Simulation summary

crystal  space group  case  method  remark  result
zinc blende gallium arsenide  F4̄3m  Si_Ga-Mg_Ga pair, charge state 0  r2SCAN  -  As Bader charge (one atom, 1.4 Å from the defect center) -1.01 e; mean QTAIM charge q(As) of 2 atoms 3.1 Å from the centre of the defect -0.75 e; mean QTAIM charge q(As) of 2 atoms 3.3 Å from the centre of the defect -0.93 e; mean QTAIM charge q(Ga) of 4 atoms 3.5 Å from the centre of the defect 0.67 e; As Bader charge (one atom, 4.2 Å from the defect center) -0.77 e; As Bader charge (one atom, 4.3 Å from the defect center) -0.94 e
ruthenium  P6₃/mmc  cleavage fracture on a (0001) plane decorated with As_Ru substitutional defects, 3.95 As atoms/nm² (1 per 4 primitive in-plane cells), charge-neutral supercell, cleavage plane between atomic layers 2.13 Å apart, As in the crystal prior to cleavage  r2SCAN  r2SCAN probably overstates the clean faces' magnetism  Bader charge on As -0.02 e; shortest As-Ru interatomic distance 2.664 Å; out-of-plane expansion at the sheet -0.02 Å
bare InAs(110) surface  -  surface As atom (bonded to 3 In, and to Mo of the adsorbate; 0.4 Å below the adsorbate-free surface's top heavy atom) beside the adsorbed product of the step MoO2Cl2 → MoO2Cl* + Cl*, coverage 0.64 × 10¹⁴ cm⁻²  r2SCAN on r2SCAN+rVV10 geometries  the product may have lower forms  net Bader charge of the arsenic atom in the ground state -0.74 e; As Bader charge (core-hole state, incl. hole charge) -0.77 e
CuAu-I ordered InGaAs2  P-4m2  Te on As's site next to a vacancy of Ga, In and Ga in alternate (001) planes (the real alloy is mostly random), charge -2, atom: As with 1 Ga at 2.43 Å and 2 In at 2.60 Å, 2.2 Å from the defect  r2SCAN  -  net Bader charge on As in the ground state -0.54 e; defect-induced change in the Bader charge on arsenic 0.15 e
zinc blende cadmium telluride  -  As_Te-As_Te pair, charge +2, atom: As with 1 As at 2.45 Å, 2 Cd at 2.63 to 2.86 Å and 1 Te at 2.71 Å, part of the defect  r2SCAN  -  net Bader charge on As in the ground state -0.26 e
zinc-blende AlAs  F-43m  Be on Al's site next to Te on As's site, charge 0  r2SCAN  -  mean QTAIM charge q(As) of 3 atoms 2.9 Å from the centre of the defect -2.00 e; mean QTAIM charge q(Al) of 3 atoms 3.4 Å from the centre of the defect 1.97 e; mean QTAIM charge q(Al) of 5 atoms 4.1 Å from the centre of the defect 1.99 e; mean QTAIM charge q(Al) of 3 atoms 4.9 Å from the centre of the defect 1.99 e